r²SCAN predicts that melt-quenched amorphous Ti–Al–W–Ta (39 at.% Ti, 30 at.% Al, 25 at.% W and 6 at.% Ta) (remark: a learned potential made the glass; some cells are partly ordered; this method failed its lab check) has a κ_e + κ_L at 600 K of 8.42 W m-1 K-1.
r²SCAN predicts that amorphous Zr50Si31Al19 (remark: a learned potential made the glass; this method failed its lab check) has a κ_e + κ_L at 100 K of 1.44 W m-1 K-1, a κ_e + κ_L at 150 K of 2.04 W m-1 K-1, a κ_e + κ_L at 200 K of 2.61 W m-1 K-1, a κ_e + κ_L at 250 K of 3.17 W m-1 K-1, a κ_e + κ_L at 400 K of 4.85 W m-1 K-1 and a κ_e + κ_L at 500 K of 5.99 W m-1 K-1.
r²SCAN predicts that melt-quenched amorphous Mo–B (62 at.% Mo and 38 at.% B) (remark: a learned potential made the glass; this method failed its lab check) has a κ_e + κ_L at 600 K of 10.9 W m-1 K-1.
r²SCAN predicts that melt-quenched amorphous W–Y–Al–P (51 at.% W, 20 at.% Y, 12 at.% Al and 17 at.% P) (remark: a learned potential made the glass; the alloy has partly unmixed; this method failed its lab check) has a κ_e + κ_L at 600 K of 6.89 W m-1 K-1.
r²SCAN predicts that melt-quenched amorphous calcium-titanium (70 at.% Ca and 30 at.% Ti) (remark: a learned potential made the glass; the alloy has partly unmixed; this method failed its lab check) has a κ_e + κ_L at 600 K of 12.4 W m-1 K-1.
r²SCAN gives melt-quenched amorphous nickel-palladium-phosphorus (40 at.% Ni, 40 at.% Pd and 20 at.% P) (remark: a learned potential made the glass; this method failed its lab check) a κ_e + κ_L at 600 K of 12.5 W m-1 K-1.
r²SCAN predicts that glassy Ti–Zr–Y–N (55 at.% Ti, 14 at.% Zr, 12 at.% Y and 19 at.% N) (remark: a learned potential made the glass; some cells are partly ordered; this method failed its lab check) has a κ_e + κ_L at 600 K of 7.02 W m-1 K-1.
r²SCAN gives amorphous Ni51N28Si21 (remark: a learned potential made the glass; the alloy has partly unmixed; this method failed its lab check) a κ_e + κ_L at 100 K of 1.29 W m-1 K-1, a κ_e + κ_L at 150 K of 1.84 W m-1 K-1, a κ_e + κ_L at 200 K of 2.33 W m-1 K-1, a κ_e + κ_L at 250 K of 2.80 W m-1 K-1, a κ_e + κ_L at 400 K of 4.14 W m-1 K-1 and a κ_e + κ_L at 500 K of 5.03 W m-1 K-1.
r²SCAN gives glassy Ti–Mg–Zr–N (30 at.% Ti, 28 at.% Mg, 23 at.% Zr and 19 at.% N) (remark: a learned potential made the glass; some cells are partly ordered; this method failed its lab check) a κ_e + κ_L at 600 K of 7.20 W m-1 K-1.
r²SCAN gives glassy W–Y–N (72 at.% W, 15 at.% Y and 13 at.% N) (remark: a learned potential made the glass; the alloy has partly unmixed; this method failed its lab check) a κ_e + κ_L at 100 K of 1.64 W m-1 K-1, a κ_e + κ_L at 150 K of 2.31 W m-1 K-1, a κ_e + κ_L at 200 K of 2.97 W m-1 K-1, a κ_e + κ_L at 250 K of 3.61 W m-1 K-1, a κ_e + κ_L at 400 K of 5.58 W m-1 K-1 and a κ_e + κ_L at 500 K of 6.92 W m-1 K-1.
r²SCAN gives melt-quenched amorphous Zr–La–Ta–Cu (51 at.% Zr, 20 at.% La, 19 at.% Ta and 10 at.% Cu) (remark: a learned potential made the glass; the alloy has partly unmixed; this method failed its lab check) a κ_e + κ_L at 600 K of 10.8 W m-1 K-1.
r²SCAN predicts that melt-quenched amorphous W–Ir–Au (55 at.% W, 40 at.% Ir and 5 at.% Au) (remark: a learned potential made the glass; this method failed its lab check) has a κ_e + κ_L at 600 K of 9.80 W m-1 K-1.